When Sr2CuO4 [I4/mmm, No. 139] (at a pressure of 16 GPa) is calculated with HSE06, the wavenumber of the lowest-lying optical phonon at the Brillouin zone centre (negative if imaginary) is 145.9 cm^-1.
We ran PBEsol on ordered Cd0.75Hg0.25Te [P-43m, No. 215] and found that its wavenumber of the lowest-lying optical phonon at the Brillouin zone centre (negative if imaginary) is 24.92 cm^-1, its κ_l,avg (300 K) is 2.389 W/m·K and its lattice thermal conductivity (κ_xx + κ_yy + κ_zz)/3 at 300 K with one isotope per element is 2.404 W/m·K.
We ran PBEsol on ScWV4 [F-43m, No. 216] and found that its wavenumber of the lowest-lying optical phonon at the Brillouin zone centre (negative if imaginary) is 134.1 cm^-1.
We ran PBEsol on ordered In0.5Al0.5P0.25As0.75 [P3m1, No. 156] ((10-10)-plane biaxial strain: +2.4%, cell clamped out of plane) and found that its wavenumber of the lowest-lying optical phonon at the Brillouin zone centre (negative if imaginary) is 41.59 cm^-1.
When Ag2CdSnS4 [Pm, No. 6] (uniaxially strained by +4.5% along [100]) is calculated with r2SCAN (remark: doubtful), the wavenumber of the lowest-lying optical phonon at the Brillouin zone centre (negative if imaginary) is 27.00 cm^-1.
When Zr2TiAu [P4/mmm, No. 123] (under biaxial strain of +1.6% in the (100) plane) is calculated with PBEsol, the wavenumber of the lowest-lying optical phonon at the Brillouin zone centre (negative if imaginary) is 86.99 cm^-1.
We ran EAM (force field) on L12 Pt3Ag [Pm-3m, No. 221] (under biaxial strain of +0.8% in the (001) plane) and found that its wavenumber of the lowest-lying optical phonon at the Brillouin zone centre (negative if imaginary) is 97.73 cm^-1.
We ran PET-OMat-S (machine-learned potential) on MgFeNi2C [P4/mmm, No. 123] and found that its wavenumber of the lowest-lying optical phonon at the Brillouin zone centre (negative if imaginary) is 140.3 cm^-1.
When Cs2K2OBr2 [I4/mmm, No. 139] is calculated with SevenNet-l3i5 (machine-learned potential), the wavenumber of the lowest-lying optical phonon at the Brillouin zone centre (negative if imaginary) is 28.97 cm^-1.
We ran r2SCAN on BaZrO3 [P63/mmc] and found that its wavenumber of the lowest-lying optical phonon at the Brillouin zone centre (negative if imaginary) is -84.38 cm^-1, its ε_∞ (isotropic average) is 4.293, its isotropically averaged refractive index n(λ → ∞) is 2.072 and its signed birefringence (n_ε − n_ω) is 0.007. As measured, BaZrO3 (Pm-3m) has an electronic permittivity of 4.
We ran PET-MAD-S 1.6 (machine-learned potential) on La2Zr2O5Te2 [I4/mmm, No. 139] (at a pressure of 6 GPa) and found that its wavenumber of the lowest-lying optical phonon at the Brillouin zone centre (negative if imaginary) is 43.65 cm^-1.
When CuNbO3 [C2/m, No. 12] is calculated with HSE06, the wavenumber of the lowest-lying optical phonon at the Brillouin zone centre (negative if imaginary) is 41.93 cm^-1.